Compound; Case; Method; Remark; Result
Co(NO)_ad on the mixed Co–Si termination of CoSi(100) already covered by Si adatoms at an areal density of 15.4 nm⁻²; 1.17 nm² cell; rev-vdW-DF2; the surface itself rearranges; "d(Co_ads–Si_surf), shortest 2.07 Å; d(N_ads–Si_surf), shortest 1.79 Å; d(O_ads–Si_surf), shortest 1.70 Å; Co-N bond length of the adsorbed species 1.85 Å; N-O bond length of the adsorbed species 1.45 Å"
Co(cyclo[CCHCHCHCH])(CO)2 adsorbed on Co/Si-terminated CoSi2(110); -; rev-vdW-DF2; -; "d(Co_ads–Si_surf), shortest 2.18 Å; nearest-neighbour distance from adsorbate Co to surface Co 2.64 Å; d(C_ads–Si_surf), shortest 1.93 Å; d(C_ads–Co_surf), shortest 1.88 Å; longest intra-adsorbate Co-C bond length 2.12 Å; d_max(C-C) within the adsorbate 1.44 Å"